r2SCAN+U gives Li15Mn7SbO24 (space group C2) a V/N of 8.6 Å³/atom. r²SCAN gives LiRhSi (space group Pnma) a modulus of rigidity (G) of 35 GPa and an elastic modulus of 95 GPa.